RPBE//rev-vdW-DF2 predicts that the reaction Al(iPr-amd)I2* → AlI2* + iPr-amd* on Al-terminated Ni2Al3(10-11) (iPr-amd: N,N'-diisopropylacetamidinate) (remark: the barrier may be far too high, as the path may not begin at the reactant's lowest pose; only an estimate, as no saddle converged; the reactant is unbound in this method, so this means little) has a reaction barrier measured from the adsorbed reactant of 0.76 eV.